{"compound": "atomic O adsorbed on hydroxylated bixbyite Y2O3(111), with 3.1 bridging OH per nm²", "system": "coverage of 0.52 nm⁻²", "method": "r2SCAN+rVV10", "remark": "a bond of the surface opens", "total Bader charge summed over the adsorbate atoms, net of nuclear charge [e]": -0.83, "vacuum-level change caused by the adsorbate [eV]": 0.08, "absolute value of the Hirshfeld magnetic moment on the adsorbate [μB]": 0.00}